First-principles data

HSE06 predicts that a defect pair of a C dopant on an O site and a La dopant on a Hf site in monoclinic hafnium oxide (P21/c, #14) (charge -2, spin 1/2, on the O site with 4 Hf at a mean 2.20 Å, about C1 symmetry, nucleus: La with 6 O at 2.25 to 2.46 Å and 1 C at 2.37 Å, part of the defect, 2.37 Å from the atom with the most spin) has a net spin on the atom (in its Voronoi cell) of 0.086 electrons, a net s spin on the atom (in its PAW sphere) of 0.008 electrons, a net p spin on the atom (in its PAW sphere) of 0.029 electrons, a net d spin on the atom (in its PAW sphere) of 0.041 electrons and a net f spin on the atom (in its PAW sphere) of 0.014 electrons.